We ran HLE17 on ordered ZrPtSn0.5Si0.5 in R3m and found that its computed E_gap is 0.85 eV.